Calculations on monoclinic Ge<sub>2</sub>Nb<sub>2</sub>O<sub>7</sub> (P2<sub>1</sub>) with r²SCAN yield an energy of a vacancy of O in a face of 4.58 eV.
With r2SCAN+U, we obtain for NiV2O6 (P-1) an energy of a vacancy of O in a face of 1.99 eV.
With r²SCAN, we obtain for rhombohedral Mg<sub>3</sub>MoO<sub>6</sub> (R3) an energy of a vacancy of O in a face of 2.88 eV.
With r²SCAN, we obtain for layered perovskite strontium pyroniobate (Cmc2<sub>1</sub>) an energy of a vacancy of O in a face of 5.60 eV.
With r²SCAN, we obtain for monoclinic lanthanum tantalate an energy of a vacancy of O in a face of 6.22 eV.
With r2SCAN+U with 3.5 eV on Fe, we obtain for orthorhombic Fe<sub>2</sub>Mo<sub>3</sub>O<sub>12</sub> (ferric molybdate) (Pbcn) (element: O, u: Fe 3.5) an energy of a vacancy of O in a face of 3.39 eV.
Calculations on TlY2BiO7 (P-1) (element: O, face: (1 -1 2)) with r²SCAN yield an energy of a vacancy of O in a face of 0.85 eV.
Calculations on pyrochlore Lu<sub>2</sub>V<sub>2</sub>O<sub>7</sub> (element: O) with r2SCAN+U yield an energy of a vacancy of O in a face of 2.14 eV.